Calculated properties

rhombohedral Ni3Se2 (space group R32) / r2SCAN / ωp: 3.28 eV / r.m.s. Fermi speed: 3.71 ×10⁵ m/s / resistivity–mean free path product (ρλ): 18.3 ×10⁻¹⁶ Ω m² / minimum plasma frequency: 3.27 eV / ωp,max: 3.29 eV / product of resistivity and electron mean free path along the most favourable axis: 18.2 ×10⁻¹⁶ Ω m²
tetragonal Rh-Cu-Al compound Rh4CuAl5 (space group P4/mmm) / r2SCAN / ε1 at 633 nm: -4.5 / imaginary permittivity ε″ at 633 nm: 16
monoclinic copper indium fluoride (CuInF5) (space group C2/c) / r²SCAN shifted to the HSE06 gap / b-axis refractive index at 589 nm: 1.47 / principal refractive index at 589 nm (13° from a): 1.50 / 589 nm refractive index for polarization 34° off the c-axis: 1.51
trigonal cesium sodium chromium hydride (Cs2NaCrH6) (space group P-3m1) / r2SCAN / net spin moment: 0.0 Bohr magnetons per atom
trigonal strontium platinum rhodium oxide (SrPtRhO6) (space group P312) / r2SCAN / cell volume per atom: 14 Å³ per atom
orthorhombic palladium indium oxide (Pd3InO6) (space group Cmmm) / r2SCAN / absorptive part of the interband relative permittivity at 3 eV: 9.3 / absorptive part of the interband relative permittivity at 5 eV: 6.1
monoclinic C7H3AgN2O6 (space group P2_1/c) / r²SCAN+rVV10 / energy above the hull (EAH): 531 meV atom⁻¹ / atomisation energy per atom: 5.02 eV atom⁻¹ / ρ: 2.70 g/cc
hexagonal Sc-Mg-Pd-Au compound Sc3Mg3PdAu2 (space group P-62m) / r2SCAN / minimum Mg–Pd interatomic distance: 2.65 Å / minimum Mg–Au interatomic distance: 2.79 Å / minimum Sc–Au interatomic distance: 2.93 Å